Within r²SCAN, V2HfWS8 (space group Pmm2) (on the lattice of V2TiWS8) is found to have a calculated VBM–CBM gap of 0.00 eV.
Ag2HgGeS2Te2 (space group C2) (-3% uniaxial strain along [010]) was studied in r2SCANh, where its calculated VBM–CBM gap equals 0.73 eV.
La2Pd2SnAs (space group P-6m2, #187) was studied in LAK, where its calculated VBM–CBM gap equals 0.00 eV.
InGa4BP6 (space group P3m1) was studied in r2SCAN0, where its calculated VBM–CBM gap equals 1.80 eV.
Within SCAN0, KLiBeTe2 (space group P3m1, #156) is found to have a calculated VBM–CBM gap of 3.30 eV.
Within WC, NiAs-type BaO (space group P63/mmc) (+1.2% uniaxial strain along [1-100]) is found to have a calculated VBM–CBM gap of 2.36 eV. In the lab, unstrained BaO (Fm-3m) shows a band gap of 4.2 eV (single crystal).
CsNaZnS2 (space group C2/c, #15) was studied in optPBE-vdW, where its calculated VBM–CBM gap equals 2.44 eV.
Within rev-vdW-DF2, ScAgTe2 (space group P-3m1, #164) is found to have a calculated VBM–CBM gap of 0.17 eV.